DFT results

Calculations on Ba2CoZnO2S2 (space group P3m1) (+3.6% biaxial strain in the (0001) plane) with r2SCAN yield a total magnetic moment per atom of 0.38 μB per atom.